Simulation summary

Co(MeCp)2 adsorbed on hydroxylated α-Al2O3(0001), with 15.3 bridging OH per nm², intact molecule, surface coverage 0.73 nm^-2
functional: ωB97M-V//r²SCAN+rVV10
remark: not checked against measurements
adsorption energy E$_{ads}$ (negative = exothermic): -0.89 eV

EtI adsorbed on diamond(100)-(2×1), with one H on each dimer atom, coverage 0.99 per nm², intact
functional: rev-vdW-DF2//r²SCAN+rVV10
remark: not checked against measurements
adsorption energy E$_{ads}$ (negative = exothermic): -0.31 eV

WF6 adsorbed on fluorinated monoclinic HfO2(-111), with 18.3 F per nm², coverage 0.76 per nm², intact
functional: HSE06-D3//r²SCAN+rVV10
remark: not checked against measurements; the surface is metastable, as it has a lower form; a bond of the surface opens
adsorption energy E$_{ads}$ (negative = exothermic): -0.55 eV

HCOOH adsorbed on amorphous SiO2 with 4.1 Si-CH3 per nm², coverage 0.69 per nm², intact
functional: ωB97M-V//r²SCAN+rVV10
remark: not checked against measurements; one small patch, and a learned potential made the glass; at best metastable, as a reacted form is lower in r2SCAN+rVV10
adsorption energy E$_{ads}$ (negative = exothermic): -0.56 eV

RuO$_3$ adsorbed on the Ru(0001) surface precovered with 15.7 × 10^14 Si atoms/cm², 1.02 nm² surface supercell
functional: r²SCAN+rVV10//rev-vdW-DF2
remark: the same calculation in rev-vdW-DF2 missed its lab check on clean surfaces; the surface itself rearranges; an adsorbed state may be short-lived; the layer is metastable
E$_{ads}$ (negative if bound): -7.34 eV
coverage-induced change in adsorption energy from the clean surface (positive if weaker): -1.75 eV

acetic acid adsorbed on bare α-MoO3(010), coverage 0.77 per nm², intact
functional: RPBE-D3//r²SCAN+rVV10
adsorption energy E$_{ads}$ (negative = exothermic): -0.35 eV

adsorbed CH$_3$CH$_2$CH$_2$CH$_3$ on Co/Si-terminated CoSi(100)
functional: r²SCAN+rVV10//rev-vdW-DF2
remark: the same calculation in rev-vdW-DF2 missed its lab check; the slab's lower magnetic state isn't used
E$_{ads}$ (negative if bound): -0.64 eV
formation energy ΔE$_f$ with respect to gaseous CH$_4$ and H$_2$: 1.58 eV

F$_2$ adsorbed on a bare amorphous InGaZnO$_4$ slab, intact molecule, surface coverage 0.86 nm^-2
functional: rev-vdW-DF2//r²SCAN+rVV10
remark: not checked against measurements; one small patch, and a learned potential made the glass; at best metastable, as a reacted form is lower in r2SCAN+rVV10
adsorption energy E$_{ads}$ (negative = exothermic): -0.14 eV

NEt3 adsorbed on Si(100)-(2×1), with one H on each dimer atom, coverage 0.85 per nm², intact
functional: HSE06-D3//r²SCAN+rVV10
remark: not checked against measurements
adsorption energy E$_{ads}$ (negative = exothermic): -0.48 eV

CH3CH2CHCH2 adsorbed on Ir(211)
functional: optB88-vdW//rev-vdW-DF2
remark: the same calculation in rev-vdW-DF2 missed its lab check
E$_{ads}$ (negative if bound): -2.09 eV
formation energy ΔE$_f$ with respect to gaseous CH$_4$ and H$_2$: 1.35 eV

Hf(OMe)4 adsorbed on bare RuO2(110), intact molecule, surface coverage 0.85 nm^-2
functional: vdW-DF2
remark: the same calculation in r2SCAN+rVV10 missed its lab check; counts from the monomer, though the vapour can be largely dimers
adsorption energy E$_{ads}$ (negative = exothermic): -2.91 eV

AsH$_3$ on a clean germanium (100) surface, p(2×2) reconstruction with asymmetric (buckled) dimers, intact molecule, surface coverage 0.78 nm^-2
functional: HSE06-D3//r²SCAN+rVV10
remark: the same calculation in r2SCAN+rVV10 missed its lab check; at best metastable, as a reacted form is lower in r2SCAN+rVV10
adsorption energy E$_{ads}$ (negative = exothermic): -0.97 eV

benzene adsorbed on bare Cu2O(111), coverage 0.81 per nm², intact
functional: r²SCAN+rVV10
adsorption energy E$_{ads}$ (negative = exothermic): -1.22 eV

HfCl$_4$(ads) on clean Pt(111), intact molecule, surface coverage 0.94 nm^-2
functional: r²SCAN+rVV10
remark: this method missed its lab check
adsorption energy E$_{ads}$ (negative = exothermic): -2.01 eV

Al(C$_2$H$_5$)Cl$_2$ adsorbed on the (110) facet of Al$_3$Ta with Al as the terminating layer
functional: optB88-vdW//rev-vdW-DF2
remark: the same calculation in rev-vdW-DF2 missed its lab check
E$_{ads}$ (negative if bound): -2.07 eV
E$_{form}$ using solid Al and CH$_4$, HCl and H$_2$ gases as references: -3.08 eV

I/C54-TiSi$_2$(111) (Si-terminated, 17.6 preadsorbed Si/nm²), 1.36 nm² surface supercell
functional: rev-vdW-DF2
remark: this method missed its lab check on clean surfaces; the surface itself rearranges; the layer rearranges into a lower form than its reference; the layer has a lower arrangement that the search missed; the search may have missed a lower arrangement of the layer
E$_{ads}$ (negative if bound): -2.92 eV
coverage-induced change in adsorption energy from the clean surface (positive if weaker): -0.46 eV

HBr on a fluorinated β-Ga$_2$O$_3$(010) slab with 2.9 terminal and 8.7 bridging F per square nanometre, intact molecule, surface coverage 0.73 nm^-2
functional: ωB97M-V//r²SCAN+rVV10
remark: not checked against measurements; the surface is metastable, as it has a lower form; at best metastable, as a reacted form is lower in r2SCAN+rVV10
adsorption energy E$_{ads}$ (negative = exothermic): -0.66 eV

CH3Cl adsorbed on Ni/Si-terminated NiSi(111)
functional: optB88-vdW//rev-vdW-DF2
remark: the same calculation in rev-vdW-DF2 missed its lab check
E$_{ads}$ (negative if bound): -0.42 eV
ΔE$_f$ (vs. CH$_4$(g), HCl(g), H$_2$(g)): 0.40 eV

C$_2$H$_4$ on (2×1) Si$_{0.5}$Ge$_{0.5}$(100) with the dimer dangling bonds saturated by hydrogen, one H per dimer atom, intact molecule, surface coverage 0.82 nm^-2
functional: HSE06-D3//r²SCAN+rVV10
remark: not checked against measurements; one random arrangement of the alloy; at best metastable, as a reacted form is lower in r2SCAN+rVV10
adsorption energy E$_{ads}$ (negative = exothermic): -0.23 eV

BCl$_3$ on 4H-SiC(0001) terminated by one H atom per surface Si atom, intact molecule, surface coverage 1.02 nm^-2
functional: r²SCAN+rVV10
remark: not checked against measurements
adsorption energy E$_{ads}$ (negative = exothermic): -0.27 eV

CpH adsorbed on Rh(111)
functional: rev-vdW-DF2
remark: this method missed its lab check
E$_{ads}$ (negative if bound): -2.29 eV
formation energy ΔE$_f$ with respect to gaseous CH$_4$ and H$_2$: 3.71 eV

RuCp2 adsorbed on bare AlN(10-10), intact molecule, surface coverage 1.08 nm^-2
functional: rev-vdW-DF2//r²SCAN+rVV10
remark: not checked against measurements; partly dissociated, with a bond stretched by over 18%
adsorption energy E$_{ads}$ (negative = exothermic): -1.17 eV

HfCl4 adsorbed on bare GaSb(110), coverage 0.63 per nm², intact
functional: HSE06-D3//r²SCAN+rVV10
remark: the same calculation in r2SCAN+rVV10 missed its lab check
adsorption energy E$_{ads}$ (negative = exothermic): -1.37 eV

MoOCl$_4$ on CH$_3$-precovered Mo(110) (7.1 CH$_3$/nm²), 1.12 nm² surface supercell
functional: RPBE//rev-vdW-DF2
remark: the same calculation in rev-vdW-DF2 missed its lab check on clean surfaces; the layer rearranges into a higher form than its reference, and a lower one may exist
E$_{ads}$ (negative if bound): 0.04 eV

Al(CH3CH(CH2)CH3)3 adsorbed on Al-terminated RuAl(100)
functional: optB88-vdW//rev-vdW-DF2
remark: the same calculation in rev-vdW-DF2 missed its lab check
E$_{ads}$ (negative if bound): -1.65 eV
reaction energy of formation from solid aluminum, gaseous CH$_4$ and gaseous H$_2$: 5.93 eV

Zn(iPr-amd)(C2H5) adsorbed on Cu(111), iPr-amd: N,N'-diisopropylacetamidinate
functional: RPBE//rev-vdW-DF2
remark: the same calculation in rev-vdW-DF2 missed its lab check; some starts fell apart, so it may be short-lived
E$_{ads}$ (negative if bound): 0.94 eV
E$_{form}$ using solid Zn and CH$_4$, NH$_3$ and H$_2$ gases as references: 11.34 eV

HfI$_4$ adsorbed on bare θ-TaN(0001), ending in Ta, intact molecule, surface coverage 1.12 nm^-2
functional: r²SCAN+rVV10
remark: this method missed its lab check; partly dissociated, with a bond stretched by over 18%; the surface is metastable, as it has a lower form
adsorption energy E$_{ads}$ (negative = exothermic): -6.30 eV

Br2 adsorbed on a free monolayer of MoS2, coverage 0.72 per nm², intact
functional: ωB97M-V//r²SCAN+rVV10
remark: not checked against measurements
adsorption energy E$_{ads}$ (negative = exothermic): -0.20 eV

atomic Cl adsorbed on Si-terminated MnP-type RhSi(011) (axes b < a < c) precovered with 3.8 (Cp) per nm², 1.58 nm² surface supercell
functional: RPBE//rev-vdW-DF2
remark: the same calculation in rev-vdW-DF2 missed its lab check on clean surfaces; the layer rearranges into a higher form than its reference, and a lower one may exist; the search may have missed a lower arrangement of the layer
E$_{ads}$ (negative if bound): -1.75 eV

Ru(C6H6)(chd) adsorbed on Ru/Si-terminated CsCl-type RuSi(110), chd: 1,3-cyclohexadiene
functional: r²SCAN+rVV10//rev-vdW-DF2
remark: the same calculation in rev-vdW-DF2 missed its lab check
E$_{ads}$ (negative if bound): -1.00 eV
reaction energy of formation from solid ruthenium, gaseous CH$_4$ and gaseous H$_2$: 14.42 eV

Ru(EtCp)2 adsorbed on β-Si3N4(0001) with 6.0 NH2 and 6.0 NH per nm², intact molecule, surface coverage 0.67 nm^-2
functional: rev-vdW-DF2//r²SCAN+rVV10
remark: not checked against measurements
adsorption energy E$_{ads}$ (negative = exothermic): -0.68 eV

SiMe3(OMe) adsorbed on hydroxylated anatase TiO2(001), with 4.7 terminal OH per nm², intact molecule, surface coverage 0.78 nm^-2
functional: RPA@PBEsol//r²SCAN+rVV10
remark: not checked against measurements; the real surface's reconstruction is left out
adsorption energy E$_{ads}$ (negative = exothermic): -0.72 eV